First-principles data

compound; symmetry; theory; calculated bandgap energy [eV]
W2MoReSe8; Imm2; vdW-DF3-opt1; 0.00